Simulation summary

1. F atom at the [1-210]-axis symmetric tilt grain boundary on the (10-13) plane of hcp Ru, solute swapped for a Ru atom 1.4 Å from the plane of the boundary, one per 0.67 nm² of boundary area: r2SCAN meta-GGA (remark: this method missed its lab check) segregation energy from a substitutional site in bulk Ru (negative if bound) -0.51 eV